Computed values

Cl-terminated m-HfO₂(1̄11) (9.2 Cl nm⁻²), reaction Hf(dmpe)* + 4 Cl* → Hf vacancy + HfCl4(dmpe)(g) (dmpe = 1,2-bis(dimethylphosphino)ethane) at a top Hf atom (originally bonded to 4 O and 3 Cl), 1.31 nm² cell / HSE06-D3(BJ)//r2SCAN+rVV10 (remark: not checked against measurements; includes the strain of a crowded layer; may include a rearrangement of the surface) / desorption energy of the volatile etch product: 2.08 eV